Within harmonic transition-state theory on optB88-vdW//rev-vdW-DF2, the surface reaction CH3CO* + O* ⟶ CH2CO* + OH* on the Ru(0001) slab (remark: the same calculation in rev-vdW-DF2 missed its lab check on barriers; the barrier may be too low, as DFT didn't follow the whole path) is found to have a log₁₀(k1/s⁻¹), forward step, per site with θ = 1 for each adsorbed reactant, T = 200 °C of -2.2, a log₁₀(k1/s⁻¹), forward step, per site with θ = 1 for each adsorbed reactant, T = 300 °C of 0.2, a log₁₀(k1/s⁻¹), forward step, per site with θ = 1 for each adsorbed reactant, T = 400 °C of 2.0 and a log10 of the reverse rate constant in s⁻¹ at 300 °C, per site at unit coverages of 5.9. Within harmonic transition-state theory on RPBE//rev-vdW-DF2, the surface reaction SiCl2I2(ads) → SiClI2(ads) + Cl(ads) on C49-TiSi2(021) with Si termination (lattice parameters a < c < b) (remark: a lower path, on which other bonds change too, may exist; the reactant is unbound in this method, so this means little) is found to have a log10 of the forward rate coefficient in s⁻¹ at 200 °C of 5.1, a log10 of the forward rate coefficient in s⁻¹ at 300 °C of 6.3 and a log10 of the forward rate coefficient in s⁻¹ at 400 °C of 7.2. the elementary step CH3CH2CH2* + * → CH3CH2CH* + H* on Rh(111) was studied in harmonic transition-state theory on r2SCAN+rVV10//rev-vdW-DF2 (remark: the same calculation in rev-vdW-DF2 missed its lab check on barriers; the slab's lower magnetic state isn't used), where its log10 of the forward rate coefficient in s⁻¹ at 200 °C equals 11.2, its log10 of the forward rate coefficient in s⁻¹ at 300 °C equals 11.6, its log10 of the forward rate coefficient in s⁻¹ at 400 °C equals 11.8 and its log10 of the reverse rate constant in s⁻¹ at 300 °C, per site at unit coverages equals 6.7. the elementary step BH3* + * → BH2* + H* on Ir(111) was studied in harmonic transition-state theory on optB88-vdW//rev-vdW-DF2 (remark: the same calculation in rev-vdW-DF2 missed its lab check on barriers; the saddle is mainly another motion than the bond's breaking; further bonds break past the saddle), where its log10 of the forward rate coefficient in s⁻¹ at 200 °C equals 13.0, its log10 of the forward rate coefficient in s⁻¹ at 300 °C equals 13.1, its log10 of the forward rate coefficient in s⁻¹ at 400 °C equals 13.1, its log10 of the reverse rate constant in s⁻¹ at 300 °C, per site at unit coverages equals 12.5 and its base-10 logarithm of the reactive sticking coefficient at 300 °C equals 0.0. Al(C2H5)Br2* dissociation into AlBr2* and C2H5* on the Al/Sc-terminated Al3Sc(111) surface was studied in harmonic transition-state theory on rev-vdW-DF2 (remark: this method missed its lab check on barriers), where its log10 of the forward rate coefficient in s⁻¹ at 200 °C equals 1.5, its log10 of the forward rate coefficient in s⁻¹ at 300 °C equals 3.3, its log10 of the forward rate coefficient in s⁻¹ at 400 °C equals 4.6, its log10 of the reverse rate constant in s⁻¹ at 300 °C, per site at unit coverages equals 7.1 and its base-10 logarithm of the reactive sticking coefficient at 300 °C equals 0.0. CH2C(O)O(a) → CH2(a) + CO2(a) on the molybdenum (111) surface was studied in harmonic transition-state theory on rev-vdW-DF2 (remark: this method missed its lab check on barriers), where its log10 of the forward rate coefficient in s⁻¹ at 200 °C equals 1.3, its log10 of the forward rate coefficient in s⁻¹ at 300 °C equals 3.5, its log10 of the forward rate coefficient in s⁻¹ at 400 °C equals 5.0 and its log10 of the reverse rate constant in s⁻¹ at 300 °C, per site at unit coverages equals 4.4. the reaction HCO* → CH* + O* on N-terminated ε-TaN(10-11) was studied in harmonic transition-state theory on optB88-vdW//rev-vdW-DF2 (remark: the same calculation in rev-vdW-DF2 missed its lab check on barriers), where its log10 of the forward rate coefficient in s⁻¹ at 200 °C equals 1.8, its log10 of the forward rate coefficient in s⁻¹ at 300 °C equals 3.8, its log10 of the forward rate coefficient in s⁻¹ at 400 °C equals 5.2 and its log10 of the reverse rate constant in s⁻¹ at 300 °C, per site at unit coverages equals -10.2. the elementary step CHNH* → CH* + NH* on θ-CuAl2(001) with Al termination was studied in harmonic transition-state theory on r2SCAN+rVV10//rev-vdW-DF2 (remark: the same calculation in rev-vdW-DF2 missed its lab check on barriers), where its log10 of the forward rate coefficient in s⁻¹ at 200 °C equals 2.1, its log10 of the forward rate coefficient in s⁻¹ at 300 °C equals 4.0, its log10 of the forward rate coefficient in s⁻¹ at 400 °C equals 5.4 and its log10 of the reverse rate constant in s⁻¹ at 300 °C, per site at unit coverages equals -10.3. Within harmonic transition-state theory on RPBE//rev-vdW-DF2, the reaction Pt(CH3)(cod)* → Pt(CH3)* + cod* on Si-terminated PtSi(011) (axes b < a < c) (cod: 1,5-cyclooctadiene) (remark: a much lower path may exist; DFT didn't follow the whole path) is found to have a log10 of the forward rate coefficient in s⁻¹ at 200 °C of 0.0, a log10 of the forward rate coefficient in s⁻¹ at 300 °C of 2.6, a log10 of the forward rate coefficient in s⁻¹ at 400 °C of 4.4 and a log10 of the reverse rate constant in s⁻¹ at 300 °C, per site at unit coverages of -8.7. the dissociation of SiH2* into SiH* and H* on Si-terminated hexagonal MoSi2(10-11) was studied in harmonic transition-state theory on r2SCAN+rVV10//rev-vdW-DF2 (remark: the same calculation in rev-vdW-DF2 missed its lab check on barriers; no saddle was found on the path), where its log10 of the forward rate coefficient in s⁻¹ at 200 °C equals 12.9, its log10 of the forward rate coefficient in s⁻¹ at 300 °C equals 13.0, its log10 of the forward rate coefficient in s⁻¹ at 400 °C equals 13.1 and its log10 of the reverse rate constant in s⁻¹ at 300 °C, per site at unit coverages equals 7.9. SiH3CH2CHCH2* → SiH2CH2CHCH2* + H* on the Si-terminated CoSi2(111) surface was studied in harmonic transition-state theory on r2SCAN+rVV10//rev-vdW-DF2 (remark: the same calculation in rev-vdW-DF2 missed its lab check on barriers), where its log10 of the forward rate coefficient in s⁻¹ at 200 °C equals 7.7, its log10 of the forward rate coefficient in s⁻¹ at 300 °C equals 8.4, its log10 of the forward rate coefficient in s⁻¹ at 400 °C equals 8.9, its log10 of the reverse rate constant in s⁻¹ at 300 °C, per site at unit coverages equals -2.1 and its base-10 logarithm of the reactive sticking coefficient at 300 °C equals -1.3. Within harmonic transition-state theory on rev-vdW-DF2, the elementary step CH2CHCC* → CHCHCC* + H* at the Al/Co-terminated (110) surface of CoAl (remark: this method missed its lab check on barriers) is found to have a log10 of the forward rate coefficient in s⁻¹ at 200 °C of 11.9, a log10 of the forward rate coefficient in s⁻¹ at 300 °C of 12.1, a log10 of the forward rate coefficient in s⁻¹ at 400 °C of 12.3 and a log10 of the reverse rate constant in s⁻¹ at 300 °C, per site at unit coverages of 7.4. the elementary step CNH2* → CNH* + H* at the Al/Rh-terminated (110) surface of RhAl was studied in harmonic transition-state theory on r2SCAN+rVV10//rev-vdW-DF2 (remark: the same calculation in rev-vdW-DF2 missed its lab check on barriers; a much lower path may exist), where its log10 of the forward rate coefficient in s⁻¹ at 200 °C equals -0.2, its log10 of the forward rate coefficient in s⁻¹ at 300 °C equals 2.1, its log10 of the forward rate coefficient in s⁻¹ at 400 °C equals 3.7 and its log10 of the reverse rate constant in s⁻¹ at 300 °C, per site at unit coverages equals -2.4. Within harmonic transition-state theory on RPBE//rev-vdW-DF2, the reaction CN* → C* + N* on N/Ti-terminated TiN(100) (remark: a much lower path may exist) is found to have a log10 of the forward rate coefficient in s⁻¹ at 200 °C of -27.5, a log10 of the forward rate coefficient in s⁻¹ at 300 °C of -20.6, a log10 of the forward rate coefficient in s⁻¹ at 400 °C of -15.8 and a log10 of the reverse rate constant in s⁻¹ at 300 °C, per site at unit coverages of 6.5.